DFT results

[HSE06 ΔSCF on r2SCAN+rVV10 geometries] bare α-Al2O3(0001), surface Al atom (bonded to 3 O, and to Cl of the adsorbate; 0.6 Å above the adsorbate-free surface's top heavy atom; one of 3 alike) beside reacted PCl3 (split into P (on O) and 3 × Cl (on Al)), coverage 0.73 per nm² (remark: its lab check passed, but had no case like this; its calibration, in a metal, may not carry over; other products may be lower): Al 2p3/2 binding energy (referenced to the vacuum level of the adsorbate-free surface, calibrated to one measured line) = 78.73 eV